Computed values

crystal & space group & case & method & remark & result \\
\hline
cubic AuCu & Pm-3m & - & vdW-DF3-opt2 & - & density of states N(E) averaged over approximately E_F ± 0.2 eV 0.303 states/eV per atom \\
orthorhombic MgZr3N & Pmmm & -3.6% uniaxial strain along [100], other dimensions held & r2SCAN+rVV10 & - & density of states N(E) averaged over approximately E_F ± 0.2 eV 0.586 states/eV per atom \\
B19 WIr & - & -2.25% biaxial strain in the (010) plane, other dimensions held & DFT (LDA) & - & density of states N(E) averaged over approximately E_F ± 0.2 eV 0.584 states/eV per atom; mean Fermi velocity ⟨v_F⟩ 6.090 10⁵ m/s \\
V2AlC MAX phase & P63/mmc & -0.5% biaxial strain in the (11-20) plane & DFT-PBEsol & - & density of states N(E) averaged over approximately E_F ± 0.2 eV 0.544 states/eV per atom; strain energy 0.748 meV atom⁻¹; mean in-plane normal stress in the tension-positive convention -2.104 GPa \\
Au3Pd & Pmm2 & - & DFT (LDA) & - & density of states N(E) averaged over approximately E_F ± 0.2 eV 0.350 states/eV per atom; mean Fermi velocity ⟨v_F⟩ 8.530 10⁵ m/s \\
tetragonal NbIr & P4/mmm & -0.5% uniaxial strain along [100] & DFT-HSE06 & - & density of states N(E) averaged over approximately E_F ± 0.2 eV 0.665 states/eV per atom; mean Fermi velocity ⟨v_F⟩ 7.357 10⁵ m/s \\
W3Mo3SnGe & R3 & on the lattice of Nb3Mo3SnGe & DFT-r2SCAN & - & density of states N(E) averaged over approximately E_F ± 0.2 eV 0.498 states/eV per atom \\
orthorhombic Ba2In6BiSb & Amm2 & - & BLYP & - & density of states N(E) averaged over approximately E_F ± 0.2 eV 0.433 states/eV per atom \\
Cd2ScGe & P4/mmm & - & DFT (LDA) & - & density of states N(E) averaged over approximately E_F ± 0.2 eV 0.361 states/eV per atom; Voigt–Reuss–Hill shear modulus 40.76 GPa; VRH-averaged elastic modulus E 105.6 GPa; stiffness matrix element C11 144.5 GPa; stiffness matrix element C12 77.12 GPa; stiffness matrix element C13 57.14 GPa \\
hexagonal Ag3In2Ge & P6/mmm & - & DFT-PBEsol & - & density of states N(E) averaged over approximately E_F ± 0.2 eV 0.438 states/eV per atom \\
cubic Li2AuIn & F-43m & - & AM05 & - & density of states N(E) averaged over approximately E_F ± 0.2 eV 0.302 states/eV per atom; mean Fermi velocity ⟨v_F⟩ 10.75 10⁵ m/s; Drude plasma energy ħω_p averaged over directions 7.474 eV; mean ρ_0 × λ over crystal directions 9.809 10⁻¹⁶ Ω m² \\
tetragonal Ir6SiGe & I-42m & +2.25% uniaxial strain along [001], other dimensions held & DFT-r2SCAN & - & density of states N(E) averaged over approximately E_F ± 0.2 eV 0.554 states/eV per atom; strain energy 11.01 meV atom⁻¹; uniaxial stress (tension positive) 10.81 GPa \\
hexagonal Ti2Te & P6_3/mmc & on the lattice of Pt2Te & AM05 & - & density of states N(E) averaged over approximately E_F ± 0.2 eV 1.444 states/eV per atom; spin polarization around the Fermi energy -2.32 %; maximum site-projected spin moment 0.462 μ_B \\
tetragonal YZrAs & P4/nmm & - & SCAN & - & density of states N(E) averaged over approximately E_F ± 0.2 eV 0.826 states/eV per atom \\
Co2Sn3Pb & Fmm2 & - & DFT-r2SCAN & - & density of states N(E) averaged over approximately E_F ± 0.2 eV 0.499 states/eV per atom \\
orthorhombic LaAu & Cmcm & on the lattice of LaNi & DFT-PBEsol & - & density of states N(E) averaged over approximately E_F ± 0.2 eV 0.815 states/eV per atom; mean Fermi velocity ⟨v_F⟩ 3.942 10⁵ m/s; Drude plasma energy ħω_p averaged over directions 4.466 eV; mean ρ_0 × λ over crystal directions 12.55 10⁻¹⁶ Ω m² \\
LaMg6Al2 & P4/mmm & - & DFT-r2SCAN & doubtful & density of states N(E) averaged over approximately E_F ± 0.2 eV 0.340 states/eV per atom \\
cubic VMo3 & Fm-3m & - & WC & - & density of states N(E) averaged over approximately E_F ± 0.2 eV 0.549 states/eV per atom; mean Fermi velocity ⟨v_F⟩ 6.404 10⁵ m/s \\
rhombohedral Sc2MoAl3 & R-3m & - & DFT (LDA) & - & density of states N(E) averaged over approximately E_F ± 0.2 eV 0.806 states/eV per atom \\
tetragonal ScHfRhZn & P4mm & - & AM05 & doubtful & density of states N(E) averaged over approximately E_F ± 0.2 eV 0.834 states/eV per atom; mean Fermi velocity ⟨v_F⟩ 2.963 10⁵ m/s \\
rhombohedral CdRhF6 & R-3 & on the lattice of HgRhF6 & DFT-PBEsol & - & density of states N(E) averaged over approximately E_F ± 0.2 eV 0.856 states/eV per atom; spin polarization around the Fermi energy -97.27 %; maximum site-projected spin moment 0.582 μ_B \\
tetragonal Cu2InMnSe4 & I-42m & - & r2SCAN+rVV10 & - & density of states N(E) averaged over approximately E_F ± 0.2 eV 0.361 states/eV per atom; spin polarization around the Fermi energy 94.85 %; maximum site-projected spin moment 4.204 μ_B \\
rhombohedral Au5Pd & R32 & - & AM05 & - & density of states N(E) averaged over approximately E_F ± 0.2 eV 0.321 states/eV per atom \\
tetragonal BaAu2Ga2 & I4/mmm & - & HSE12s & - & density of states N(E) averaged over approximately E_F ± 0.2 eV 0.477 states/eV per atom \\